Computed values

| crystal | symmetry | functional | remark | directional harmonic mean hole mass ⟨1/m_h*⟩⁻¹ [m₀] |
|---|---|---|---|---|
| K₂PdS₃ | C2/m | r²SCAN | doubtful | 1.383 |